At the r²SCAN level, Al$_3$Ca$_3$O$_{14}$SbSi$_2$ [P321, #150] shows a maximum Pockels coefficient r$_{max}$ of 1.33 pm/V, a maximum electro-optic figure of merit n³r of 6.73 pm/V and a maximum electro-optic figure of merit n³r/ε (ε along the field) of 0.50 pm/V. According to r2SCAN and r2SCAN+rVV10, Re2O5(SO4)2 [Pba2] has a maximum Pockels coefficient r$_{max}$ of 8.62 pm/V, a maximum electro-optic figure of merit n³r of 46.5 pm/V and a maximum electro-optic figure of merit n³r/ε (ε along the field) of 5.23 pm/V. At the r²SCAN level, CaAl4O7 [Pmn21] shows a maximum Pockels coefficient r$_{max}$ of 4.51 pm/V, a maximum electro-optic figure of merit n³r of 18.8 pm/V and a maximum electro-optic figure of merit n³r/ε (ε along the field) of 2.95 pm/V. At the r²SCAN level, chalcopyrite P$_2$SiZn [I-42d, #122] shows a maximum Pockels coefficient r$_{max}$ of 2.56 pm/V, a maximum electro-optic figure of merit n³r of 74.9 pm/V and a maximum electro-optic figure of merit n³r/ε (ε along the field) of 6.67 pm/V.